DFT results

IrGe$_{4}$ (space group No. 152), substitutional As on the Ge site (site 2 of 3), 1 in 24
functional: r2SCAN+SOC
density of states within about 0.4 eV of the Fermi level: 0.191 states/eV per atom

TiMoSe$_{4}$, substitutional As on the Se site (next to 1 Mo and 2 Ti) in a sheet, 12.5% As
functional: HSEsol
density of states within about 0.4 eV of the Fermi level: 0.307 states/eV per atom

TaCrGaC (space group No. 187), neutral H at an interstitial site, 32-atom cell
functional: GAM
density of states within about 0.4 eV of the Fermi level: 0.486 states/eV per atom
spin polarisation near the Fermi level: 24.27 %
net spin moment of the cell: 14.55 μB
largest spin moment on one atom: 2.009 μB

CaPd$_{2}$NiGa$_{4}$ (space group No. 166)
functional: r2SCAN meta-GGA
density of states within about 0.4 eV of the Fermi level: 0.371 states/eV per atom

Sc$_{3}$BiC (space group No. 166)
functional: DFT (PBEsol)
density of states within about 0.4 eV of the Fermi level: 0.671 states/eV per atom

CaRh4P3 (space group P4/mmm), neutral P-on-Ca antisite, 32-atom cell
functional: DFT (PBEsol)
density of states within about 0.4 eV of the Fermi level: 0.382 states/eV per atom

β-Ti$_{3}$Au, substitutional Ni on the Au site, 12.5% Ni
functional: DFT (PBEsol)
density of states within about 0.4 eV of the Fermi level: 1.117 states/eV per atom

Cu3Au-type VIr$_{3}$, substitutional Pt on the Ir site, 1 in 24
functional: r2SCAN meta-GGA
density of states within about 0.4 eV of the Fermi level: 0.604 states/eV per atom

Ti$_{3}$Ni$_{3}$Ge$_{2}$Si (space group No. 189)
functional: HSE06 hybrid DFT
density of states within about 0.4 eV of the Fermi level: 0.417 states/eV per atom

CaMgAl (space group No. 12), neutral Mg-on-Al antisite defect, 36-atom cell
functional: r2SCAN meta-GGA
density of states within about 0.4 eV of the Fermi level: 0.524 states/eV per atom

Sr$_{3}$Pd$_{7}$In$_{2}$ (space group No. 12), neutral vacant In site, 36-atom cell
functional: r2SCAN meta-GGA
density of states within about 0.4 eV of the Fermi level: 0.397 states/eV per atom

ScHfZrAl$_{3}$ (space group No. 44)
functional: HSE06 hybrid DFT
density of states within about 0.4 eV of the Fermi level: 0.567 states/eV per atom

TiNi$_{2}$Si$_{2}$ (space group No. 139), neutral C at an interstitial site, 25-atom cell
functional: DFT-LDA
density of states within about 0.4 eV of the Fermi level: 0.601 states/eV per atom

Co$_{3}$Cu$_{2}$Al$_{2}$ (space group No. 160), substitutional Ir on the Co site (site 1 of 3), 16.7% Ir
functional: TASK
density of states within about 0.4 eV of the Fermi level: 0.655 states/eV per atom
spin polarisation near the Fermi level: -54.09 %
net spin moment of the cell: 9.495 μB
largest spin moment on one atom: 2.099 μB

yuanjiangite (AuSn), substitutional Ag on the Au site, 4.17% Ag
functional: HSE06 hybrid DFT
remark: doubtful
density of states within about 0.4 eV of the Fermi level: 0.374 states/eV per atom

Sc$_{6}$Sb$_{3}$AsSe$_{2}$ (space group No. 12), neutral vacant Sc site (site 2 of 2), 36-atom cell
functional: r2SCAN meta-GGA
density of states within about 0.4 eV of the Fermi level: 0.270 states/eV per atom

LaPdNiSb$_{2}$ (space group No. 129), neutral vacant Ni site, 30-atom cell
functional: vdW-DF2
density of states within about 0.4 eV of the Fermi level: 0.487 states/eV per atom

Y2ScC (space group C2/c)
functional: DFT-LDA
density of states within about 0.4 eV of the Fermi level: 1.169 states/eV per atom

Co2PtNi2Al5 (space group P4mm)
functional: mBEEF
density of states within about 0.4 eV of the Fermi level: 0.446 states/eV per atom

Fe3Co4Si (space group I4/mmm)
functional: r2SCAN+rVV10
density of states within about 0.4 eV of the Fermi level: 0.386 states/eV per atom
spin polarisation near the Fermi level: -27.34 %
largest spin moment on one atom: 3.149 μB

Ca2N (space group R-3m), P substituting for N, 1 in 16
functional: DFT-LDA
density of states within about 0.4 eV of the Fermi level: 0.330 states/eV per atom

Ca$_{2}$Pt$_{2}$GaSn$_{3}$ (space group No. 8), neutral Ga-on-Pt antisite defect (next to 3 Ca, 2 Ga and 4 Sn), 32-atom cell
functional: r2SCAN+SOC
density of states within about 0.4 eV of the Fermi level: 0.297 states/eV per atom

HfNiGa (space group No. 189), substitutional Zn on the Ga site, 1 in 9
functional: r2SCAN meta-GGA
density of states within about 0.4 eV of the Fermi level: 0.387 states/eV per atom

SrAuCuSi$_{2}$ (space group No. 119), substitutional Ni on the Cu site, 1 in 5
functional: r2SCAN meta-GGA
density of states within about 0.4 eV of the Fermi level: 0.351 states/eV per atom